DFT results

HSE06 predicts that In substituting for Sr in rock-salt SrO in Fm-3m (1 in 16) (remark: doubtful) has a net μ_spin per cell of 1 μ_B and a maximum atom-resolved spin moment of 0.363 μ_B.
r2SCAN gives O-site N (site 3 of 4) in Rb4CuSi2O7 in P-1 (1 in 14) a net μ_spin per cell of 3 μ_B and a maximum atom-resolved spin moment of 0.624 μ_B.
mBEEF gives a neutral Sc monovacancy (site 2 of 3) in YSc3In2N6 in C2 (36-atom cell) a net μ_spin per cell of 3.001 μ_B and a maximum atom-resolved spin moment of 0.385 μ_B.
LDA predicts that neutral antisite As on the Al sublattice in GaAl2BAs4 in Pmm2 (64-atom cell) has a net μ_spin per cell of 0.000 μ_B and a maximum atom-resolved spin moment of 0.000 μ_B.
r2SCAN predicts that a neutral H monovacancy (site 2 of 2) in GdH2O2Cl in P2_1/m (24-atom cell) has a net μ_spin per cell of 29 μ_B and a maximum atom-resolved spin moment of 6.946 μ_B.
PBEsol gives O-site S (6-fold site) in Fr3MnO4 in Imm2 (1 in 16) a net μ_spin per cell of 8 μ_B and a maximum atom-resolved spin moment of 1.444 μ_B.
r2SCAN predicts that a neutral I monovacancy in Ba2H3I in P-3m1 (24-atom cell) has a net μ_spin per cell of 1 μ_B and a maximum atom-resolved spin moment of 0.012 μ_B.
r2SCAN predicts that Mg-site Ag in double perovskite MgLa2GeO6 (1 in 4) has a net μ_spin per cell of 1 μ_B and a maximum atom-resolved spin moment of 0.447 μ_B.
rev-vdW-DF2 gives Cu-site Pb in KCuTe in P6_3/mmc (1 in 8) (remark: doubtful: the moment doesn't fit the electron count, so bands are partly filled on this k-mesh) a net μ_spin per cell of 0.659 μ_B and a maximum atom-resolved spin moment of 0.238 μ_B.
r2SCAN predicts that S-site Sb (2-fold site) in sodium metathioborate (NaBS2) in R-3c (1 in 24) has a net μ_spin per cell of 1 μ_B and a maximum atom-resolved spin moment of 0.188 μ_B.
r2SCAN gives a neutral F monovacancy (site 1 of 4) in Cs2PaF7 in C2/c (40-atom cell) a net μ_spin per cell of 1 μ_B and a maximum atom-resolved spin moment of 0.525 μ_B.
optB88-vdW predicts that Zr6Si2O15F in P1 (middle pair) has a net μ_spin per cell of 0.047 μ_B and a maximum atom-resolved spin moment of 0.554 μ_B.
HSE06 gives N-site C (site 1 of 7) in Zr2Ti2Cr3N7 in R3m (14.3% C) a net μ_spin per cell of 7.832 μ_B and a maximum atom-resolved spin moment of 2.637 μ_B.
PBEsol gives Te-site Bi (6-fold site) in a sheet of ordered As2S1.5Te1.5 (1 in 6) (remark: doubtful) a net μ_spin per cell of 0.333 μ_B and a maximum atom-resolved spin moment of 0.069 μ_B.
r2SCAN predicts that Ca-site Ta in K2NiF4-type dicalcium silicate in I4/mmm (1 in 10) has a net μ_spin per cell of 3 μ_B.
BEEF-vdW gives the neutral Fe self-interstitial in Fe-langasite Ba3Fe3Si2TaO14 (46-atom cell) (remark: not the ground state) a net μ_spin per cell of 32 μ_B and a maximum atom-resolved spin moment of 3.917 μ_B.
WC gives Co-site Nb in CsCl-type cobalt monosilicide (25% Nb) (remark: doubtful) a net μ_spin per cell of 0.000 μ_B and a maximum atom-resolved spin moment of 0.000 μ_B.
PBEsol gives neutral H in an interstitial position in Ga6Al2NP7 in Pm (32-atom cell) (remark: doubtful) a net μ_spin per cell of 0.333 μ_B and a maximum atom-resolved spin moment of 0.033 μ_B.
r2SCAN gives a neutral Al monovacancy (next to 4 As) in ordered In0.5Al0.5P0.5As0.5 in Pmm2 (32-atom cell) (remark: doubtful: the moment doesn't fit the electron count, so bands are partly filled on this k-mesh) a net μ_spin per cell of 1.663 μ_B and a maximum atom-resolved spin moment of 0.294 μ_B.
vdW-DF gives Ti-site Re in rutile titanium dioxide in P4_2/mnm (1 in 16) a net μ_spin per cell of 3 μ_B and a maximum atom-resolved spin moment of 1.800 μ_B.
r2SCAN gives a neutral In monovacancy in ordered Sc0.25In0.25Al0.5N in Pmm2 (32-atom cell) (remark: doubtful: the moment doesn't fit the electron count, so bands are partly filled on this k-mesh) a net μ_spin per cell of 2.623 μ_B and a maximum atom-resolved spin moment of 0.248 μ_B.
r²SCAN+D3(BJ) gives Rb6Zn3PTe5 in P-1 (far pair) a net μ_spin per cell of 2 μ_B and a maximum atom-resolved spin moment of 0.461 μ_B.
PBEsol gives Zn substituting for Tl in Tl2TeS3 in Pnma (1 in 8) (remark: doubtful) a net μ_spin per cell of 0.334 μ_B and a maximum atom-resolved spin moment of 0.093 μ_B.
r²SCAN+rVV10 predicts that Fe substituting for Ni (site 1 of 2) in Ni3Se4O10Cl2 in C2/m (16.7% Fe) (remark: not the ground state) has a net μ_spin per cell of 14 μ_B and a maximum atom-resolved spin moment of 3.560 μ_B.